First-principles data

RPBE//rev-vdW-DF2 gives the reaction Al(CH3)2Cl* → Al(CH3)Cl* + CH3* on Al-terminated Al3Ti(110) precovered with 8.6 CH3 per nm² (1.4 nm² cell) (remark: the layer has a lower arrangement that the search missed; the surface itself rearranges; the layer rearranges into a lower form than its reference; the layer is metastable; no saddle, as the path falls straight to the products; a reactant or product has no intact minimum) a top of the proposed energy profile, with the gas-phase reactant as the zero of energy of 2.93 eV.

optB88-vdW//rev-vdW-DF2 gives the surface reaction HCl(ads) → Cl(ads) + H(ads) on Rh(100) (remark: the same calculation in rev-vdW-DF2 missed its lab check; no saddle, as the path falls straight to the products; a reactant or product has no intact minimum) a top of the proposed energy profile, with the gas-phase reactant as the zero of energy of -0.31 eV.

RPBE//rev-vdW-DF2 gives SiH(CH3)3* → Si(CH3)3* + H* on Ru(0001) precovered with 1.3 hfac nm⁻² (1.59 nm² cell, hfac: hexafluoroacetylacetonate) (remark: any barrier to entering the layer is left out; no saddle was found on the path; the top lies below the separated reactants or products) a top of the proposed energy profile, with the gas-phase reactant as the zero of energy of 0.08 eV.

optB88-vdW//rev-vdW-DF2 predicts that the dissociation of adsorbed SiClI3 into adsorbed SiClI2 and I on Ni/Si-terminated NiSi(010) (b < a < c setting) (remark: the same calculation in rev-vdW-DF2 missed its lab check; it probably has a faster way to split; no saddle, as the path falls straight to the products; a reactant or product has no intact minimum) has a top of the proposed energy profile, with the gas-phase reactant as the zero of energy of -1.48 eV.